Hf2ZrN (Pnna), (110) surface, 9.4 Å film; BEEF-vdW (remark: doubtful: it includes the strain energy of another functional's geometry); surface energy γ 2.16 J/m²
monoclinic lithium niobium oxide Li2NbO3 (C2/m), vanadium incorporated on the Nb sublattice, 1 in 6; r²SCAN+D3(BJ); M_tot per cell 2 Bohr magnetons; largest local magnetic moment (spin contribution) 1.503 Bohr magnetons